DFT results

| formula | space group | functional | result |
|---|---|---|---|
| RuAsTe | P21/c, #14 | r2SCAN+rVV10 | magnetic moment per atom 0.0 Bohr magnetons per atom |
| InI3 | C2/m, #12 | r²SCAN | shear modulus μ 5 GPa; Young's modulus E 13 GPa |